Fe2GeSe5 (C2, no. 5), transition: Néel / r²SCAN linear response, Monte Carlo / Néel temperature by linear response: 626 K
TlCuO3 (R3c, no. 161) / r²SCAN linear response, Monte Carlo / Néel temperature by linear response: 646 K
Sr3V2H2O5 (Immm) / r²SCAN linear response, Monte Carlo / Néel temperature by linear response: 230 K
NaFe4As4 (P4mm, no. 99), transition: Néel / r²SCAN linear response, Monte Carlo / Néel temperature by linear response: 448 K
PdF2 (I41/amd) / r²SCAN linear response, Monte Carlo / Néel temperature by linear response: 241 K; vs experiment: PdF2 (cubic (fluorite-type), Pa-3): Néel temperature 190 K
CsFeO2 (I-42d), transition: Néel / r²SCAN+U linear response, Monte Carlo / Néel temperature by linear response: 820 K
Rb7Pd6PtF21 (R-3, no. 148) / r²SCAN linear response, Monte Carlo / Néel temperature by linear response: 777 K
Ni4FeO5 (C2/m, no. 12) / r²SCAN linear response, Monte Carlo / Néel temperature by linear response: 459 K
NaLiCoN (Pmmm, no. 47) / r²SCAN linear response, Monte Carlo / Néel temperature by linear response: 536 K
NiCN2 (Pnnm) / r²SCAN linear response, Monte Carlo / Néel temperature by linear response: 165 K
potassium dithioferrate (KFeS2) (I-42d, no. 122) / r²SCAN linear response, Monte Carlo / Néel temperature by linear response: 1016 K; vs experiment: KFeS2 (phase not stated): Néel temperature 250 K (three-dimensional ordering of chain compound, neutron diffraction)
CaFe2Se4 (I422, no. 97) / r²SCAN linear response, Monte Carlo / Néel temperature by linear response: 632 K
K2Ca2CuO2(CO3)2 (Ccce, no. 68) / r²SCAN linear response, Monte Carlo / Néel temperature by linear response: 212 K
manganese(III) oxide (Mn2O3) (Immm, no. 71) / r²SCAN linear response, Monte Carlo / Néel temperature by linear response: 445 K; vs experiment: Mn2O3 (phase not stated): Néel temperature 80 K
LaAc3Fe4O12 (Pmc2_1, no. 26) / r²SCAN linear response, Monte Carlo / Néel temperature by linear response: 693 K
vanadium monoxide (VO) (C2/m, no. 12), transition: Néel / r²SCAN+U linear response, Monte Carlo / Néel temperature by linear response: 802 K
Ac3BiFe4O12 (Pm, no. 6) / r²SCAN linear response, Monte Carlo / Néel temperature by linear response: 685 K
LaMoO3 (R-3c, no. 167) / r²SCAN linear response, Monte Carlo / Néel temperature by linear response: 600 K
KPdF3 (Pm-3m, no. 221), transition: Néel / r²SCAN linear response, Monte Carlo / Néel temperature by linear response: 818 K
Ba3Mo2O5N2 (I4/mmm, no. 139) / r²SCAN linear response, Monte Carlo / Néel temperature by linear response: 191 K
BaCrS2 (P4/nmm, no. 129) / r²SCAN linear response, Monte Carlo / Néel temperature by linear response: 388 K
CaCoN (P4_2/mmc, no. 131), transition: Néel / r²SCAN linear response, Monte Carlo / Néel temperature by linear response: 628 K